DFT results

Cr1 O3 V1 (P1̄, no. 2) was studied in r²SCAN+U, where its largest spin moment within a sphere equals 2.40 μB.
Cl9 Cs3 Mo2 (P6₃/mmc, no. 194) was studied in r²SCAN+U+rVV10, where its largest spin moment within a sphere equals 2.05 μB and its best other order less best altermagnet equals -1.8 meV per magnetic atom.
Within r²SCAN+U+rVV10, Br3 H4 Mn1 N1 (P6₃, no. 173) is found to have a largest spin moment within a sphere of 4.54 μB and a best other order less best altermagnet of -0.3 meV per magnetic atom.
Cr3Fe (Cmmm) was studied in r²SCAN, where its largest spin moment within a sphere equals 2.86 μB.
Fe2 Hf1 Zr1 (P4/mmm, no. 123) was studied in r²SCAN, where its largest spin moment within a sphere equals 1.25 μB.
Within r²SCAN+U, F6 Fe1 In1 (P3̄1c, no. 163) is found to have a largest spin moment within a sphere of 4.11 μB.
Within r²SCAN+U, Np3 O12 Rb4 Y1 (I4/mmm, no. 139) is found to have a largest spin moment within a sphere of 1.72 μB.
Ba3MgIr2O9 (P-3m1) was studied in r²SCAN, where its largest spin moment within a sphere equals 0.78 μB.